First-principles data

* BaSrTi₂O₆ in Cm, no. 8, nitrogen-on-oxygen substitution (site 4 of 4), dopant: N, 8.33%: GGA-PBE net spin magnetic moment per cell 1.001 μ_B
* B1 BaS, neutral vacancy on the barium sublattice, 32-atom simulation cell: GGA-PBE (remark: doubtful: the moment doesn't fit the electron count, so bands are partly filled on this k-mesh) net spin magnetic moment per cell 1.355 μ_B, highest spin moment of any atom 0.125 μ_B
* In4Ga3As7 in Cm, neutral In vacancy (site 3 of 4), 42-atom cell: LDA (remark: doubtful) net spin magnetic moment per cell 0.000 μ_B, highest spin moment of any atom 0.000 μ_B
* HfZrSe₄ in P-3m1, no. 164, bromine-on-selenium substitution (next to 3 Zr), +1.5% equibiaxial strain parallel to (0001), Br doping level 6.25%: rev-vdW-DF2 (remark: doubtful) net spin magnetic moment per cell 0.334 μ_B, highest spin moment of any atom 0.056 μ_B
* Sc₂InN₃ in P-3m1, no. 164, germanium-on-indium substitution, +3% (0001) biaxial strain ({111} of the parent cubic lattice), 1 out of 4 replaced: HSE06 (remark: doubtful) net spin magnetic moment per cell 0.500 μ_B, highest spin moment of any atom 0.076 μ_B
* rutile MnF₂ in P4₂/mnm, no. 136, iron-on-manganese substitution, on 1 of 8 sublattice sites: GGA-PBE net spin magnetic moment per cell 1 μ_B, highest spin moment of any atom 4.571 μ_B
* Cu₂GaAlO₄ in P-3m1, no. 164, cadmium-on-copper substitution, (0001)-oriented, in-plane biaxial strain of -3%, 1 of 8 sites doped: optB88-vdW (remark: doubtful: the moment doesn't fit the electron count, so bands are partly filled on this k-mesh) net spin magnetic moment per cell 0.675 μ_B, highest spin moment of any atom 0.177 μ_B
* ScInN₂ in P3m1, no. 156, neutral vacancy on the indium sublattice, 36-atom supercell at -2% (0001) epitaxial strain: GGA-PBEsol net spin magnetic moment per cell 3 μ_B, highest spin moment of any atom 0.510 μ_B
* GeSi₅N₈ in R-3m, no. 166, carbon-on-nitrogen substitution (next to 4 Si), on 1 of 16 sublattice sites: r2SCAN+D3(BJ) net spin magnetic moment per cell 1 μ_B, highest spin moment of any atom 0.345 μ_B
* In₃Ga₅N₈ in P3m1, no. 156, zinc-on-indium substitution (site 2 of 3), dopant: Zn, 11.1%: GGA-PBE (remark: doubtful) net spin magnetic moment per cell 0.115 μ_B, highest spin moment of any atom 0.013 μ_B
* Ta₂NiS₅ in Cmcm, no. 63, lanthanum-on-tantalum substitution, dopant: La, 25%: r²SCAN (remark: doubtful: the moment doesn't fit the electron count, so bands are partly filled on this k-mesh) net spin magnetic moment per cell 0.638 μ_B, highest spin moment of any atom 0.305 μ_B
* SnGe₂SeTe₂ in P3m1, no. 156, boron-on-germanium substitution (next to 6 Te), dopant: B, 12.5%: LAK net spin magnetic moment per cell 1 μ_B, highest spin moment of any atom 0.291 μ_B
* InAl₂BP₄ in P3m1, no. 156, neutral vacancy on the aluminum sublattice (site 2 of 2), 32-atom simulation cell: revPBE (remark: doubtful) net spin magnetic moment per cell 0.002 μ_B, highest spin moment of any atom 0.000 μ_B
* α-NaFeO2-type KBiS₂, neutral bismuth on the sulfur site, 28-atom simulation cell: r2SCAN+rVV10 net spin magnetic moment per cell 1 μ_B, highest spin moment of any atom 0.244 μ_B
* WMoS₄ in P-6m2, no. 187, neutral vacancy on the tungsten sublattice, 24-atom supercell at +3% (0001) epitaxial strain: HSE03 net spin magnetic moment per cell 0.000 μ_B, highest spin moment of any atom 0.000 μ_B
* GeSn₃O₈ in P2/m, no. 10, neutral vacancy on the tin sublattice (site 1 of 2), 48-atom simulation cell: LDA (remark: doubtful: the moment doesn't fit the electron count, so bands are partly filled on this k-mesh) net spin magnetic moment per cell 3.869 μ_B, highest spin moment of any atom 0.501 μ_B